ωB97M-V//ωB97X-D3(BJ) gives the reaction RuF₃(OH)(g) + e⁻ → RuF₃(g) + OH⁻(g) (remark: not checked against measurements; a ground state's spin is unsure) a thermochemical threshold at 0 K of 0.82 eV.
rev-vdW-DF2 predicts that the Cu_Pd defect 3.9 Å below the Pd(100) surface has a z(Cu) − z(top atoms of clean surface) of -3.90 Å, a Cu displacement from the ideal lattice site of 0.02 Å, a distance from the copper atom to its nearest palladium neighbor of 2.73 Å, a Bader effective charge of Cu of 0.28 e and a maximum host-atom displacement of 0.05 Å.
ωB97M-V//ωB97X-D3(BJ) gives the gas-phase dissociation MoCl3(NEtMe)⁺ → MoCl3⁺ + NEtMe (remark: not checked against measurements) a dissociation energy at 0 K of 4.32 eV.
B3LYP-D4/C-PCM gives the first intermediate in the aqueous cleavage of the Ga-As bond of GaCl2(H2O)-AsH2 (a cluster model of GaAs) by HBr (3 further explicit waters, etchant at 1 mol/L, its parts already together, a path on which the metal first binds the new group; at this point: with the bond whole and no new group other than water on the metal) a distance between the central Ga and the leaving As of 2.452 Å.
optB88-vdW//rev-vdW-DF2 predicts that CH₃CHCH₂_ads on nickel (111) (remark: the same calculation in rev-vdW-DF2 missed its lab check on binding energies) has an adsorption Gibbs free energy ΔG_ads(T, p) at T = 200 °C and p = 10 Pa, harmonic approximation of 0.22 eV, an adsorption Gibbs free energy ΔG_ads(T, p) at T = 300 °C and p = 10 Pa, harmonic approximation of 0.49 eV and an adsorption Gibbs free energy ΔG_ads(T, p) at T = 400 °C and p = 10 Pa, harmonic approximation of 0.75 eV.
rev-vdW-DF2 on r²SCAN+rVV10 geometries gives a defect-free freestanding 1H-MoS₂ monolayer with one Ne atom on it (remark: r2SCAN+rVV10 missed its lab check on the few such cases measured) an adsorption energy E_ads in the physisorbed state (negative when bound) of -0.037 eV and a relative energy ΔE at the minimum within the pore (free-gas reference) of 8.05 eV.
r²SCAN+rVV10 predicts that the reaction O-H* + O-MoCl4* → (O)2MoCl3* + HCl (later ligand exchange; following O-H* + MoCl5 → O-MoCl4* + HCl; the grafted Mo is bonded to one O of the surface) on hydroxylated α-Al₂O₃(0001) surface (15.3 bridging OH nm⁻²) (1.37 nm² supercell) (remark: this method missed its lab check on barriers) has a reaction barrier of 0.89 eV.
ωB97M-V//ωB97X-D3(BJ) predicts that NH₂ neutral loss (SiH(NH₂)₂⁻ → SiH(NH₂)⁻, gas phase) (remark: not checked against measurements) has a dissociation energy at 0 K of 3.69 eV.
r²SCAN-D4//ωB97X-D3(BJ) predicts that the reaction MoCl₆(g) → MoCl₅(g) + Cl(g) (remark: not checked against measurements) has a 0 K bond dissociation energy of 1.71 eV.
r²SCAN+rVV10 gives HfCl4 adsorbed on α-cristobalite SiO2(101) with 4.9 single silanols per nm² (1.63 nm² cell) (remark: not checked against measurements) an E_ads of the molecule (negative = bound) of -1.19 eV.
r²SCAN with semicore states predicts that a Ga atom (bonded to 4 O at 1.82 to 1.90 Å) in a-InGaZnO₄ at a low density of 5.24 g/cm³ (quenched sample no. 4, free of defects) (remark: such values missed their lab check; a learned potential made the glass; the sign means little, as η is near 1) has a ⁷¹Ga quadrupolar coupling constant C_Q of -10.7 MHz.
DFT-HSE06 predicts that a Si_Hf center in monoclinic HfO₂ (net magnetization 0 μB (q = 0), 1 μB (q = -1), metastable geometry for q = 0) (remark: one vibration describes it poorly; such values missed their lab check) has a Huang–Rhys S of the final charge state 0 after a vertical transition at the geometry of charge state -1 of 48, an effective phonon frequency ħΩ for charge state 0 in the 0/-1 configuration coordinate diagram of 41 meV and an effective phonon frequency ħΩ for charge state -1 in the 0/-1 configuration coordinate diagram of 30 meV.
RPBE//rev-vdW-DF2 gives the reaction Ni(CO)4* → Ni(CO)3* + CO* on Al/Ni-terminated NiAl(110) precovered with 4.3 CO per nm² (supercell area of 0.94 nm²) (remark: an adsorbed state may be short-lived; it may split as it lands; the reactant is unbound in this method, so this means little) an activation energy from the adsorbed reactant of 0.09 eV.
PBEsol ΔSCF on r²SCAN+rVV10 geometries gives a surface O atom (bonded to Ir, and to C and Al of the adsorbate; 0.9 Å above the adsorbate-free surface's top heavy atom) beside reacted AlHMe2 (split into CH3Al (on Ir and O), H (on Ir) and CH3 (on O)) on Ir(111) surface with a 1/4 ML (2×2) oxygen overlayer in fcc hollow sites (coverage 0.98 × 10¹⁴ cm⁻²) (remark: its lab check passed, but had no case like this; other products may be lower) an O 1s core-level binding energy (CLBE, Fermi-level reference, aligned to one measured peak) of 531.31 eV.
rev-vdW-DF2 gives the reaction HCOOH* → HCOO* + H* on Rh(111) precovered with 6.0 CO per nm² (1.01 nm² cell) (remark: this method missed its lab check on clean surfaces' barriers; any barrier to entering the layer is left out) a transition-state level on the energy profile, with the gas-phase reactant as zero of -0.41 eV.
LAK on r²SCAN geometries predicts that crystalline Si₃Ge (P-4m2) with 7.5×10²⁰ cm⁻³ of Sn impurities at 6.25% Ge-site occupancy (chemically ordered alloy, periodic neutral impurities, r2SCAN lattice of the undoped host, spin-orbit coupling neglected) (remark: not checked against measurements) has an energy of the conduction valley at 0.33 of the way from Γ to Z relative to the band edge (undoped host) of 0.156 eV and a change on doping in the energy of the conduction valley at 0.33 of the way from Γ to Z relative to the band edge of 0.004 eV.
scalar-relativistic PBE0 gives an isolated system of one neutral potassium atom and one neutral lanthanum atom (lowest-energy electronic solution found, head-on encounter, energy as E_CM) (remark: not checked against measurements) a distance of closest approach at 1 eV of 2.457 Å, a distance of closest approach at 3 eV of 2.180 Å, a distance of closest approach at 10 eV of 1.844 Å, a distance of closest approach at 30 eV of 1.506 Å, a distance of closest approach at 100 eV of 1.155 Å and a distance of closest approach at 300 eV of 0.867 Å.
r²SCAN+rVV10//rev-vdW-DF2 predicts that adsorbed cyclo-C(CH₂CH₃)CH₂CH₂CH₂CH₂CH on the (10-11) surface of ruthenium (remark: the same calculation in rev-vdW-DF2 missed its lab check on binding energies) has an adsorption Gibbs free energy ΔG_ads(T, p) at T = 200 °C and p = 10 Pa, harmonic approximation of -0.72 eV, an adsorption Gibbs free energy ΔG_ads(T, p) at T = 300 °C and p = 10 Pa, harmonic approximation of -0.43 eV and an adsorption Gibbs free energy ΔG_ads(T, p) at T = 400 °C and p = 10 Pa, harmonic approximation of -0.15 eV.
DFT-r2SCAN predicts that the B_Mg-B_Mg complex in B1 MgO (lowest formation energy configuration for each q) (remark: the supercell may bias an open shell's anisotropy; not checked against measurements) has a lowest of the three principal elastic dipole components, charge -1, Fermi level pinned to the VBM (positive = lattice dilation) of -4.2 eV, a middle principal elastic dipole moment at charge -1, Fermi level at VBM (sign convention: positive expands the crystal) of 13.2 eV and an elastic dipole tensor, max. principal value (q = -1, E_F at VBM, > 0 for expansion) of 23.8 eV.
DFT-r2SCAN gives a Clᵢ center in Hf₂Si (No. 140) (remark: not checked against measurements) a formation energy above that of the most favorable Cl site, at the Hf-rich extreme where the formation energy of a native defect falls to zero of 4.48 eV, a formation energy above that of the most favorable Cl site, at the Si-rich extreme where the formation energy of a native defect falls to zero of 1.07 eV and a formation energy above that of the most favorable Cl site, for chemical potentials at the middle of their allowed range of 2.27 eV.
r²SCAN+rVV10 gives wurtzite AlN with Mg on 8.33% of the cation sites and Zr on 8.33% of the cation sites (stress-free, one quasi-random Al40Mg4Zr4N48 cell) a volume per cation site of 21.83 Å3, a lattice parameter ratio c/a of 1.576 and an average internal cell parameter u, in units of c of 0.3864.
DFT-r2SCAN gives a substrate-free layer, 0.53 nm thick, parallel to the (001) plane of TiSi₂ (No. 63) (3 monolayers, 300 K, transport along [100], projected onto atomic spheres) a proportion of the total ballistic conductance G_bal on the Ti and Si atoms of plane 1 from the top of 39.2 % and a proportion of the total ballistic conductance G_bal on the Ti and Si atoms of plane 2 from the top of 21.5 %.
r²SCAN-D4//ωB97X-D3(BJ) predicts that the gas-phase dissociative electron attachment e⁻ + SiHCl2 → SiHCl + Cl⁻ (remark: not checked against measurements) has a thermochemical threshold at 0 K of 0.11 eV.
LC-ωPBE-D3(BJ)/SMD//B3LYP-D4 predicts that the aqueous cleavage of the Si-O bond of Si(OSiH3)2(CH3)-OSiH3 (a cluster model of a low-k organosilicate) by NH2OH (by its O) (3 additional explicit H₂O, etchant at 1 mol L⁻¹, associative reaction path) (remark: this method missed its lab check) has a Δ‡G at 25 °C (greatest increase from the reactants or any preceding local minimum) of 97.5 kJ/mol and a log₁₀(k_TST/s⁻¹) per bond (25 °C, [etchant] = 1 M) of -4.3.